Simulation summary

Calculations on Co2Ta (Fd-3m, no. 227) (+0.5% (111) biaxial strain) with PET-OMat-S (machine-learned potential) yield a total energy per atom referenced to zero strain of 0.860 meV per atom and a mean in-plane stress (negative in compression) of 2.115 GPa.
With DFT (LDA), we obtain for a two-dimensional crystal of Y2CNIBr (using the La2CNIBr cell parameters) (remark: doubtful) an electron work function of 4.91 eV.